DFT results

r²SCAN + T-matrix and Boltzmann transport gives an As substitutional on Si in zinc blende SiC (charge +1, no free-carrier scattering, 1e20 defects/cm³) (remark: this method missed its lab check on dopants that give free carriers; the defect's scattering is probably a little low; may not be converged in the phonon mesh) a 200 K lattice thermal conductivity of 397 W/(m·K), a 400 K lattice thermal conductivity of 204 W/(m·K) and a 600 K lattice thermal conductivity of 141 W/(m·K).